Calculated properties

Task: estimate the r2SCAN result for the As–B complex (AsSi–BSi) in Si (silicon) (C3v-symmetric defect, net charge 0).
Answer: average B–Si bond length (3 bonds of the defect B, 64-site supercell, single k-point) 2.100 Å and total spin magnetic moment 0 Bohr magnetons

Q: What does r2SCAN give for B on C's site next to Cl on C's site in 4H-SiC (space group P63mc) (4H polytype, charge +2, Cs symmetry)?
A: The average distance between the defect B atom and 3 neighboring Si atoms is 1.889 Å and the total spin magnetic moment is 0 Bohr magnetons.